Computed values

Within r2SCAN, a Cd-for-Ga substitution (Cd$_{Ga}$) in BaMnGa$_2$Ge (space group No. 10) (1-in-12 replacement) is found to have a cell length a of 4.635 Å, a b-axis length of 4.741 Å, a c-axis lattice parameter of 4.805 Å, an avg. dopant–NN distance (2 neighbors) of 2.570 Å and a change in average atomic volume of 1.480 %.